Simulation summary

crystal; space group; functional; result
Ag2 Hg1 Se2 Si1 Te2; C2; r2SCAN+rVV10; "shortest Si–Se bond length 2.28 Å; shortest Si–Te bond length 2.55 Å; shortest Ag–Se bond length 2.59 Å; shortest Hg–Te bond length 2.78 Å"
Sn1 Ti3; Cmcm; r²SCAN; "distance between nearest titanium atoms 2.71 Å; shortest Ti–Sn bond length 2.86 Å"
F4 K2 Ni1; I4/mmm; r2SCAN+U; "shortest Ni–F bond length 2.00 Å; shortest K–F bond length 2.62 Å"
B5 Be6 Cs1 Na2 O15; C2; r²SCAN; "shortest B–O bond length 1.36 Å; shortest Be–O bond length 1.53 Å; shortest Na–O bond length 2.36 Å; shortest Cs–O bond length 3.21 Å"
La6IrO12; R-3; r²SCAN; "shortest Ir–O bond length 1.96 Å; shortest La–O bond length 2.33 Å"
double perovskite Ba2LuNbO6; -; r²SCAN; "shortest Nb–O bond length 2.00 Å; shortest Lu–O bond length 2.20 Å; shortest Ba–O bond length 2.97 Å"
LaNb3O9; C2; r²SCAN; "shortest Nb–O bond length 1.86 Å; shortest La–O bond length 2.58 Å"
Bi2 Co1 O7 S1; Pbcm; r2SCAN+U+rVV10; "shortest S–O bond length 1.48 Å; shortest Co–O bond length 2.03 Å; shortest Bi–O bond length 2.22 Å"
As2 Cd1 Sr2; Cmc21; r2SCAN+rVV10; "shortest Cd–As bond length 2.69 Å; shortest Sr–As bond length 3.05 Å"
YbPdH3; Pm-3m; r²SCAN; "shortest Pd–H bond length 1.85 Å; shortest Yb–H bond length 2.61 Å"
O8 V3 Zn1; Cm; r2SCAN+U; "shortest V–O bond length 1.61 Å; shortest Zn–O bond length 1.96 Å"
ordered Hf0.25Zr0.75C; Pm-3m; r²SCAN; "shortest Hf–C bond length 2.35 Å; shortest Zr–C bond length 2.35 Å"
TlBiS2; R-3m; r2SCAN+rVV10; "shortest Bi–S bond length 2.84 Å; shortest Tl–S bond length 3.17 Å"
As1 Nb1 Ni1; Pnma; r²SCAN; "shortest Ni–As bond length 2.34 Å; shortest Nb–As bond length 2.68 Å"
Pr2 S5 Sn1; Pbam; r²SCAN; "shortest Sn–S bond length 2.56 Å; shortest Pr–S bond length 2.82 Å"
Ba2 S3 Sr1; P-3m1; r2SCAN+rVV10; "shortest Sr–S bond length 3.06 Å; shortest Ba–S bond length 3.17 Å"
Au1 Cu1 F6; R-3; r²SCAN; "shortest Cu–F bond length 1.91 Å; shortest Au–F bond length 2.05 Å"
ZnGeTeO6; P312; r²SCAN; "shortest Ge–O bond length 1.90 Å; shortest Te–O bond length 1.93 Å; shortest Zn–O bond length 2.16 Å"
Cu1 Ge1 Ir1 S4; Imma; r²SCAN; "shortest Cu–S bond length 2.30 Å; shortest Ir–S bond length 2.36 Å; shortest Ge–S bond length 2.38 Å"
BeGeN2; I-42d; r²SCAN; "shortest Be–N bond length 1.77 Å; shortest Ge–N bond length 1.86 Å"
Fe1 K1 O8 S2; C2/m; r2SCAN+U; "shortest S–O bond length 1.45 Å; shortest Fe–O bond length 1.97 Å; shortest K–O bond length 2.83 Å"
hexagonal La2O3; P-3m1; r²SCAN; shortest La–O bond length 2.37 Å
O5 S1 Zn2; C2/m; r²SCAN; "shortest S–O bond length 1.46 Å; shortest Zn–O bond length 1.87 Å"
Ruddlesden-Popper K3Ni2F7; -; r2SCAN+U; "shortest Ni–F bond length 1.99 Å; shortest K–F bond length 2.62 Å"